DFT results

- monoclinic hafnium(IV) oxide, Pd<sub>Hf</sub> defect, charge -3, spin 1/2, about C1 symmetry, nucleus: O with 2 Hf at 1.94 to 2.05 Å and 1 Pd at 2.09 Å, 2.09 Å from the atom with the most spin: DD-PBE0 on HSE06 geometries isotropic ¹⁷O HFCC -45.8 MHz, ¹⁷O anisotropic hfi parameter (A∥ − a)/2 -6.78 MHz, ¹⁷O NQCC -1.52 MHz, integrated spin magnetization in the atom's Voronoi volume 0.042 electrons
- α-Al2O3 (R-3c), Ca on Al's site next to a vacancy of O, charge +2, spin 1/2, about C1 symmetry, nucleus: O with 3 Al at 1.89 to 2.02 Å and 1 Ca at 2.78 Å, with the most spin: DD-PBE0 on HSE06 geometries isotropic ¹⁷O HFCC -57.8 MHz, ¹⁷O anisotropic hfi parameter (A∥ − a)/2 -127 MHz, ¹⁷O NQCC -14.0 MHz, integrated spin magnetization in the atom's Voronoi volume 0.832 electrons
- m-zirconium(IV) oxide, Cr<sub>Zr</sub> defect, charge -1, spin 3/2, about C1 symmetry, nucleus: O with 1 Cr at 2.09 Å and 3 Zr at 2.15 to 2.26 Å, 2.09 Å from the atom with the most spin: PBEsol on HSE06 geometries isotropic ¹⁷O HFCC 2.19 MHz, ¹⁷O anisotropic hfi parameter (A∥ − a)/2 0.94 MHz, ¹⁷O NQCC -1.99 MHz, integrated spin magnetization in the atom's Voronoi volume 0.011 electrons